Calculated properties

According to r²SCAN+rVV10, a neutral Sc vacancy in CoIrScB<sub>2</sub> in I-4m2 (25 atoms per supercell, pure elements as reference) has an energy of formation of 4.61 eV.
According to SCAN+rVV10, a neutral Al vacancy in AlAu<sub>2</sub>Hf<sub>3</sub> in Fd-3m (24 atoms per supercell, pure elements as reference) has an energy of formation of 2.70 eV.